Simulation summary

Zn3Pt5 (#65) / DFT-PBEsol / unit-cell parameter a 7.344 Å / length of lattice vector b 7.905 Å / cell length c 3.945 Å / mass per unit volume 16.99 g/cm^3 / mean nearest-neighbour (NN) spacing 2.658 Å
ZnCd2PbSe4 (#1), ordering with Cm symmetry, 54% of pairs unlike / DFT-PBEsol / energy relative to the Cm ordering with 46% unlike pairs -11.43 meV per atom